Calculated properties

Task: estimate the a collision-limit estimate on ωB97M(2)//PBE0-D3(BJ) with Lindemann falloff result for the gas-phase reaction cyclo[C(CH3)CH2CH2CH2CH] → cyclo[C(CH3)CHCH2CH2CH] + H (remark: not checked against measurements).
Answer: log10 of an upper bound on the rate constant in s⁻¹ (300 °C, in 100 Pa of N2) -15.6

Q: What does a collision-limit estimate on CCSD(T)//PBE0-D3(BJ) with Lindemann falloff give for the gas-phase reaction NbBr3 → NbBr2 + Br (remark: not checked against measurements)?
A: The log10 of an upper bound on the rate constant in s⁻¹ (300 °C, in 100 Pa of N2) is -18.2.

Q: What does transition-state theory on CCSD(T)//PBE0-D3(BJ) with Lindemann falloff give for the gas-phase reaction Al(CH3CH(CH2)CH3)2(EtCp) → Al(CH3CH(CH2)CH3)(EtCp)(CH3) + CH3CHCH2 (remark: the same calculation in ωB97M-V missed its lab check on main-group rates; a bond opens before this saddle, over an unknown barrier)?
A: The log10 of an upper bound on the rate constant in s⁻¹ (300 °C, in 100 Pa of N2) is -3.9.

Q: What does a collision-limit estimate on ωB97M-V//PBE0-D3(BJ) with Lindemann falloff give for the gas-phase reaction Al(CH3)2Cl → Al(CH3)2 + Cl (remark: not checked against measurements)?
A: The log10 of an upper bound on the rate constant in s⁻¹ (300 °C, in 100 Pa of N2) is -31.4.

Q: What does a collision-limit estimate on r2SCAN-D4//PBE0-D3(BJ) with Lindemann falloff give for the gas-phase reaction Al(hfac)Cl2 → AlCl2 + hfac (hfac: hexafluoroacetylacetonate) (remark: not checked against measurements)?
A: The log10 of an upper bound on the rate constant in s⁻¹ (300 °C, in 100 Pa of N2) is -29.9.

Task: estimate the a collision-limit estimate on ωB97M(2)//PBE0-D3(BJ) with Lindemann falloff result for the gas-phase reaction CF3CHO → CF3CO + H (remark: not checked against measurements).
Answer: log10 of an upper bound on the rate constant in s⁻¹ (300 °C, in 100 Pa of N2) -18.2

Q: What does a collision-limit estimate on PBE0-D3(BJ) with Lindemann falloff give for the gas-phase reaction Ir(C2H4)2Cp → Ir(C2H4)Cp + C2H4 (remark: not checked against measurements)?
A: The log10 of an upper bound on the rate constant in s⁻¹ (300 °C, in 100 Pa of N2) is -0.6.

Q: What does a collision-limit estimate on ωB97M(2)//PBE0-D3(BJ) with Lindemann falloff give for the gas-phase reaction AlH(N(CH3)2)2 → AlH(N(CH3)2)(CH3N) + CH3 (remark: not checked against measurements)?
A: The log10 of an upper bound on the rate constant in s⁻¹ (300 °C, in 100 Pa of N2) is -13.9.